{"compound": "rhombohedral PbCdSTe", "space_group": "R3m", "method": "LDA", "directionally averaged hole effective mass (harmonic mean) [m₀]": 0.323}
{"compound": "monoclinic CoNi7Si2Ge2", "space_group": "Pm", "system": "+2% biaxial strain in the (010) plane", "method": "r2SCAN", "DOS near E_F (about ±0.4 eV) [states/eV per atom]": 0.421, "strain-induced change in total energy [meV per atom]": 6.042, "⟨σ_∥⟩ (tension positive) [GPa]": 4.222}
{"compound": "SrGe2Te3", "space_group": "Immm", "method": "r2SCAN", "remark": "without LO-TO splitting", "highest-frequency Γ mode without LO–TO splitting [cm^-1]": 188}
{"compound": "YB", "space_group": "Cmcm", "method": "r2SCAN", "cell length a [Å]": 3.561, "b lattice parameter [Å]": 12.98, "c lattice constant [Å]": 3.195, "mass density [g/cc]": 4.484, "average nearest-neighbor distance ⟨d_NN⟩ [Å]": 2.159}
{"compound": "rhombohedral Mo2Sb3", "space_group": "R-3c", "method": "HSE06", "DOS near E_F (about ±0.2 eV) [states/eV per atom]": 0.694}
{"compound": "orthorhombic TaNbWMo", "space_group": "Cmmm", "method": "LAK", "DOS near E_F (about ±0.4 eV) [states/eV per atom]": 0.741}
{"compound": "In7AlP8", "space_group": "Amm2", "method": "PBEsol", "remark": "doubtful", "average high-frequency dielectric constant": 10.82, "long-wavelength index of refraction (isotropic average)": 3.290}
{"compound": "rhombohedral HgAlSbS", "space_group": "R3m", "method": "HSE06", "calculated minimum direct band gap [eV]": 0.427}
{"compound": "orthorhombic tridymite (SiO2)", "space_group": "C2221", "system": "+5.4% shear strain between [001] and [100]", "method": "N12", "remark": "doubtful", "directionally averaged hole effective mass (harmonic mean) [m₀]": 1.983}
{"compound": "tetragonal In4Ga2Sb3As3", "space_group": "P-4m2", "method": "r2SCAN", "bulk modulus [GPa]": 53}
{"compound": "tetragonal Ba5Sb2OSe", "space_group": "P4/mmm", "method": "LDA", "average electron effective mass [m₀]": 0.25}
{"compound": "tetragonal Sr2Zn4Ga3Sn", "space_group": "P-4m2", "method": "PBEsol", "DOS near E_F (about ±0.2 eV) [states/eV per atom]": 0.346}
{"compound": "Mn3Co2PtIr2", "space_group": "Fmm2", "system": "on the lattice of Mn3Co2PtNi2", "method": "r2SCAN", "remark": "doubtful: it relaxed to a cell whose proportions differ from the given one's by over 8%", "magnetization M [μB per atom]": 0.00}
{"compound": "tetragonal MnCo2Ga3", "space_group": "P4/mmm", "method": "rVV10", "remark": "doubtful: it includes the strain energy of another functional's geometry", "formation energy from the elements [eV per atom]": -0.16}
{"compound": "tetragonal MnAg2Ga", "space_group": "P4/mmm", "method": "PBEsol", "formation energy from the elements [eV per atom]": 0.07}
{"compound": "monoclinic Se", "space_group": "C2/c", "system": "at 2 GPa", "method": "rev-vdW-DF2", "longest center-to-vertex distance in the Se coordination polyhedron [Å]": 2.444, "(V − V_0)/V_0 [%]": -11.82}